First-principles data

Formula	Space group	System	experiment	Method	Remark	E_f [eV/atom]
Na2TiAlTe4	P-3m1	2 + 2 superlattice	-	r²SCAN	-	-0.9
ZrPdPtGe2	I-4m2, No. 119	-	-	GGA-PBEsol	-	-0.6
Nb2MoRu4Ag	P4/mmm, No. 123	-	-	BLYP	doubtful: it includes the strain energy of another functional's geometry	0.0
Ti6ZnSn	P4/mmm, No. 123	SL with (m, n) = (2, 2)	-	r²SCAN	-	-0.2
TaWRh4Ni2	Amm2	3 + 3 superlattice	-	PET-OMat-S (machine-learned potential)	-	-0.4
Zr8Rh2CuAg	Pmmm, No. 47	SL with (m, n) = (1, 1)	-	AM05	doubtful: it includes the strain energy of another functional's geometry	-0.3
Sr2Fe2As2N	C2/m, No. 12	-	-	HSE	doubtful: it includes the strain energy of another functional's geometry	-0.3
Zr4CuAs	P4/mcc, No. 124	-	-	r²SCAN	-	-0.6
Nb2NiPtGe2	Pmc2_1, No. 26	SL with (m, n) = (1, 1)	-	PET-OMat-S (machine-learned potential)	-	-0.5
Hf2Ni8AgHg	P-4m2, No. 115	SL with (m, n) = (1, 1)	-	HSE	-	-0.3
In2Se2TeS	Cm, No. 8	SL with (m, n) = (1, 1)	-	PET-MAD-S 1.6 (machine-learned potential)	-	-0.5
TiS2	I-42d, No. 122	-	TiS2 (A (low-temperature solid), P-3m1): formation enthalpy -407.1 kJ/mol, or -1.4064 eV/atom (298 K)	PET-OMat-S (machine-learned potential)	-	-1.1
ZrCl2Br2	P2/c	-	-	PET-MAD-S 1.6+D3(BJ) (machine-learned potential)	-	-2.0
SrCaMg4In2O2	P4/mmm, No. 123	SL with (m, n) = (2, 2)	-	OFR2	doubtful: it includes the strain energy of another functional's geometry	-1.1
MgPtGa	P63/mmc	-	-	HSE	doubtful: it includes the strain energy of another functional's geometry	-0.8
SrYO2I	I4mm, No. 107	-	-	GGA-PBEsol	-	-2.9